r2SCAN meta-GGA run on NbV2Ru (P4/mmm) finished: reflectance (450 nm) = 59 %, reflectance (550 nm) = 64 %, reflectance (633 nm) = 68 %, reflectance (650 nm) = 69 %
r2SCAN meta-GGA run on hexagonal MoAl5 (#182) finished: reflectance (450 nm) = 56 %, reflectance (550 nm) = 58 %, reflectance (633 nm) = 56 %, reflectance (650 nm) = 55 %
r²SCAN+rVV10 run on tetragonal Ca2AcSnN (#123) finished: reflectance (450 nm) = 38 %, reflectance (550 nm) = 36 %, reflectance (633 nm) = 35 %, reflectance (650 nm) = 35 %
r2SCAN meta-GGA run on Ta4Nb3Mn (P4/mmm) finished: reflectance (450 nm) = 52 %, reflectance (550 nm) = 55 %, reflectance (633 nm) = 59 %, reflectance (650 nm) = 60 %
r2SCAN meta-GGA run on tetragonal Sc2MgRuC (#123) finished: reflectance (450 nm) = 49 %, reflectance (550 nm) = 50 %, reflectance (633 nm) = 54 %, reflectance (650 nm) = 55 %
r2SCAN meta-GGA run on tetragonal SrAl3Si (#107) finished: reflectance (450 nm) = 58 %, reflectance (550 nm) = 59 %, reflectance (633 nm) = 55 %, reflectance (650 nm) = 55 %
r2SCAN meta-GGA run on CaMg4Pd2 (P42/mnm) finished: reflectance (450 nm) = 63 %, reflectance (550 nm) = 74 %, reflectance (633 nm) = 77 %, reflectance (650 nm) = 78 %
r2SCAN meta-GGA run on orthorhombic MgAu11 (#65) finished: reflectance (450 nm) = 41 %, reflectance (550 nm) = 67 %, reflectance (633 nm) = 88 %, reflectance (650 nm) = 89 %
r2SCAN meta-GGA run on orthorhombic LaZn2Ga5 (#71) finished: reflectance (450 nm) = 71 %, reflectance (550 nm) = 73 %, reflectance (633 nm) = 74 %, reflectance (650 nm) = 74 %
r2SCAN meta-GGA run on tetragonal NiCu4Zn4 (#139) finished: reflectance (450 nm) = 52 %, reflectance (550 nm) = 68 %, reflectance (633 nm) = 73 %, reflectance (650 nm) = 73 %
r2SCAN meta-GGA run on rhombohedral Ga7Sn6 (#166) finished: reflectance (450 nm) = 88 %, reflectance (550 nm) = 87 %, reflectance (633 nm) = 86 %, reflectance (650 nm) = 87 %
r²SCAN+rVV10 run on NbW3S8 (Pmm2) finished: reflectance (450 nm) = 40 %, reflectance (550 nm) = 33 %, reflectance (633 nm) = 32 %, reflectance (650 nm) = 32 %